Crystal & Symmetry & Theory & Result \\
\hline
CeNiMg₃Al & Cmcm, No. 63 & PBEsol & density of states within about 0.4 eV of the Fermi level 1.871 states/eV per atom; spin polarisation near the Fermi level 39.63 %; largest spin moment on one atom 0.600 μB \\
Zr & Fm-3m & r2SCAN & density of states within about 0.4 eV of the Fermi level 1.409 states/eV per atom; highest zone-centre vibration of the computed cell 179.5 cm⁻¹ \\